Calculated properties

With PBEsol+SOC, we obtain for Hf3S4Te4V (P3m1) (shear strain of +3.6% between the [11-20] and [0001] directions) a N(E) within ~0.4 eV of EF of 0.423 states/eV per atom, a largest local spin magnetic moment μ_spin of 1.287 μB and a maximum on-site orbital magnetic moment (absolute value) of 0.030 μB.

Calculations on As4B3Ga3Sb2 (P3m1) (lattice parameters set to Al3B3As4Sb2 values) with DFT-PBEsol yield a N(E) within ~0.4 eV of EF of 0.144 states/eV per atom.

With DFT-r2SCAN, we obtain for Ti2Co2SiGe (P21/m) (at 8 GPa) a N(E) within ~0.4 eV of EF of 0.695 states/eV per atom.

Calculations on W3MoGe2Si6 (Pm) with rSCAN yield a N(E) within ~0.4 eV of EF of 0.124 states/eV per atom.

Calculations on ZrTiPt10 (C2/m) with DFT-PBEsol yield a N(E) within ~0.4 eV of EF of 0.774 states/eV per atom.

Calculations on IrMo3PtRu (Amm2) with DFT-r2SCAN yield a N(E) within ~0.4 eV of EF of 0.756 states/eV per atom.

Calculations on Co3Ni4RuSi4 (P-1) with DFT-PBEsol (remark: doubtful: the cells may be in different spin or electronic states, so their differences needn't come from the stated change) yield a N(E) within ~0.4 eV of EF of 0.780 states/eV per atom.

Calculations on Ba3CaTa4Ir4 (I4mm) with DFT-PBEsol yield a N(E) within ~0.4 eV of EF of 0.841 states/eV per atom.

Calculations on Se8TaW3 (P-6m2) ((0001)-plane biaxial strain: -0.8%) with rev-vdW-DF2 yield a N(E) within ~0.4 eV of EF of 0.238 states/eV per atom, a strain energy per atom of 1.877 meV per atom and an average in-plane normal stress (+ tensile, − compressive) of -1.736 GPa.

With HSE06+D3(BJ), we obtain for C14H12N2Se4 (P-1) a N(E) within ~0.4 eV of EF of 0.069 states/eV per atom.

Calculations on AgCu2GaS4 (Pmn21) (uniaxial [001] strain of -1%) with DFT-r2SCAN yield a N(E) within ~0.4 eV of EF of 0.665 states/eV per atom, a strain energy per atom of 0.599 meV per atom and a stress along the uniaxial loading direction (positive for tension) of -0.971 GPa.

With BEEF-vdW, we obtain for Ta2Nb2Ru5Co (Cm) (Cm order with 80% unlike pairs) a N(E) within ~0.4 eV of EF of 0.659 states/eV per atom.

Calculations on Ag6AlCo (P4/mmm) ((001)-plane biaxial strain: +2.25%) with WC yield a N(E) within ~0.4 eV of EF of 0.607 states/eV per atom and a largest local spin magnetic moment μ_spin of 1.730 μB.

Calculations on Hf2Nb3MoN6 (Amm2) with DFT-HSE06 yield a N(E) within ~0.4 eV of EF of 0.252 states/eV per atom.

With DFT-r2SCAN, we obtain for Te3Y8 (R-3m) (lattice parameters set to Y8Se3 values) a N(E) within ~0.4 eV of EF of 0.960 states/eV per atom.

With DFT (LDA), we obtain for PbAg2IrF8 (P2/m) a N(E) within ~0.4 eV of EF of 0.534 states/eV per atom.

With DFT-r2SCAN, we obtain for Co8Ta3W (R3m) (ferromagnetic order) a N(E) within ~0.4 eV of EF of 1.004 states/eV per atom, a spin polarization P close to the Fermi level of -8.00 % and a largest local spin magnetic moment μ_spin of 1.592 μB.

With DFT-PBEsol, we obtain for AlFe2Ge (Fmm2) ((010)-layered antiferromagnetic order) a N(E) within ~0.4 eV of EF of 0.903 states/eV per atom, a largest local spin magnetic moment μ_spin of 0.001 μB and an E − EFM (reference started ferromagnetic) of 0.17 meV per Fe atom.

With rev-vdW-DF2, we obtain for Hf4Se8Te2W (P3m1) a N(E) within ~0.4 eV of EF of 0.307 states/eV per atom.

With DFT-PBEsol, we obtain for NbCu2CoAl2 (Pmma) (+2% uniaxial strain along [010]) a N(E) within ~0.4 eV of EF of 0.584 states/eV per atom, a strain energy per atom of 1.195 meV per atom and a stress along the uniaxial loading direction (positive for tension) of 1.510 GPa.

Calculations on Sc3Sb2Te (C2/m) (Immm order) with optB88-vdW yield a N(E) within ~0.4 eV of EF of 0.485 states/eV per atom.

With DFT-HSE06, we obtain for Al6CoCu3Ni2 (Pm) a N(E) within ~0.4 eV of EF of 0.196 states/eV per atom, a spin polarization P close to the Fermi level of -7.30 % and a largest local spin magnetic moment μ_spin of 1.373 μB.

Calculations on InSb (Cmcm) (under biaxial strain of +2% in the (100) plane, other dimensions fixed) with DFT (LDA) yield a N(E) within ~0.4 eV of EF of 0.408 states/eV per atom, a strain energy per atom of 7.931 meV per atom and an average in-plane normal stress (+ tensile, − compressive) of 2.142 GPa.

Calculations on Co2Mo3Ru10Ta (I4/mmm) with DFT-r2SCAN yield a N(E) within ~0.4 eV of EF of 0.957 states/eV per atom.

With r2SCAN+rVV10, we obtain for Ge8SiC7 (P3m1) (+1.6% biaxial strain in the (0001) plane) a N(E) within ~0.4 eV of EF of 0.223 states/eV per atom, a strain energy per atom of 5.492 meV per atom and an average in-plane normal stress (+ tensile, − compressive) of 4.195 GPa.

Calculations on Al3Hf2Mn4 (P-3m1) (ferromagnetic order) with PBEsol+SOC yield a N(E) within ~0.4 eV of EF of 0.759 states/eV per atom, a largest local spin magnetic moment μ_spin of 1.404 μB and a maximum on-site orbital magnetic moment (absolute value) of 0.023 μB.

With DFT (LDA), we obtain for Mn8NbNi3 (P3m1) a N(E) within ~0.4 eV of EF of 1.422 states/eV per atom and a largest local spin magnetic moment μ_spin of 0.000 μB.

Calculations on Ge6HfNi6 (P6/mmm) with DFT (LDA) yield a N(E) within ~0.4 eV of EF of 0.585 states/eV per atom.

With DFT-PBEsol, we obtain for CoCrMn14 (P4/mmm) (under 4 GPa pressure) a N(E) within ~0.4 eV of EF of 1.411 states/eV per atom.

With DFT-r2SCAN, we obtain for ZrTi2Pd5 (Imm2) a N(E) within ~0.4 eV of EF of 0.656 states/eV per atom.

Calculations on W3Ti2Si2C7 (R3m) (+2% uniaxial strain along [0001]) with r2SCAN-L yield a N(E) within ~0.4 eV of EF of 0.408 states/eV per atom.

With DFT-HSE06, we obtain for Al4MnPd2 (R-3m) ((0001)-layered antiferromagnetic order) a N(E) within ~0.4 eV of EF of 0.233 states/eV per atom and a largest local spin magnetic moment μ_spin of 3.920 μB.